formula & symmetry & method & formation enthalpy [eV atom⁻¹] & measured \\
\hline
C$_{35}$H$_{38}$O$_{5}$ & P1, #1 & r2SCAN+rVV10 & -0.16 & - \\
C$_{4}$H$_{16}$N$_{2}$O$_{8}$S$_{2}$Zn & C2/m, #12 & r2SCAN+rVV10 & -0.73 & - \\
CaRu$_{2}$Al$_{9}$ & P6/mmm, #191 & DFT (r2SCAN) & -0.43 & - \\
Y3Mg3Ag2Zn & P-62m & DFT (r2SCAN) & -0.29 & - \\
Mg$_{2}$Pd$_{3}$Ga$_{2}$ & C2/m, #12 & DFT (r2SCAN) & -0.59 & - \\
NaSr$_{2}$ReO$_{6}$ & P2$_{1}$/c, #14 & DFT (r2SCAN) & -2.53 & - \\
Sc2Ru & I4/mmm & DFT (r2SCAN) & -0.51 & - \\
Y2NbPt3Si4 & P-4m2 & DFT (r2SCAN) & -1.04 & - \\
TbTl3 & Pm-3m & DFT (r2SCAN) & -0.32 & formation enthalpy -34.08 kcal/mol (AuCu3 type, 298 K, DTA) \\
Ba$_{3}$PdGa$_{3}$ & Cmcm, #63 & DFT (r2SCAN) & -0.49 & - \\
Pa$_{2}$NiC$_{2}$ & I4/mmm, #139 & DFT (r2SCAN) & -0.55 & - \\
MgScO(BO3) & Pnma & DFT (r2SCAN) & -3.22 & - \\
ZnNiSnO(PO4)2 & Pnma & r2SCAN+U & -2.08 & - \\
Li$_{4}$DyEr$_{3}$S$_{8}$ & R$\bar{3}$m, #166 & DFT (r2SCAN) & -2.13 & - \\
LaNiBi & F$\bar{4}$3m, #216 & DFT (r2SCAN) & -0.76 & - \\
Sc$_{2}$HfGa$_{6}$ & P6/mmm, #191 & DFT (r2SCAN) & -0.54 & - \\
Gd6RhCl10 & P-1 & r2SCAN+rVV10 & -2.21 & - \\
CsKNaH3 & P21/m & DFT (r2SCAN) & -0.26 & - \\
Li$_{6}$Mn$_{2}$O$_{7}$ & P$\bar{1}$, #2 & r2SCAN+U & -2.13 & - \\
Y2Ni6B & R-3m & DFT (r2SCAN) & -0.35 & - \\
HgBiSb & C2/m & r2SCAN+rVV10 & 0.05 & - \\
Mg2NiAu & P4/mmm & DFT (r2SCAN) & -0.32 & - \\
Y$_{2}$NiCu$_{3}$Ga$_{4}$ & P$\bar{4}$m2, #115 & DFT (r2SCAN) & -0.51 & - \\
K$_{2}$LiInP$_{2}$ & Cmce, #64 & DFT (r2SCAN) & -0.67 & - \\
FeMoN2 & P63/mmc & DFT (r2SCAN) & -0.40 & - \\
KAcSnO$_{4}$ & I4mm, #107 & DFT (r2SCAN) & -2.51 & - \\
Na$_{3}$Tl$_{3}$OsO$_{8}$ & C2/m, #12 & DFT (r2SCAN) & -1.21 & - \\
Ca$_{2}$RhTaO$_{6}$ & P2$_{1}$/c, #14 & DFT (r2SCAN) & -2.75 & - \\
Cu$_{3}$(PO$_{4}$)F$_{3}$ & R3, #146 & DFT (r2SCAN) & -1.61 & - \\
LaAuOTe & P4/nmm & DFT (r2SCAN) & -1.99 & - \\
TaMnRuSn & F$\bar{4}$3m, #216 & DFT (r2SCAN) & -0.17 & - \\
Hf$_{2}$NbAu & P4/mmm, #123 & DFT (r2SCAN) & -0.29 & - \\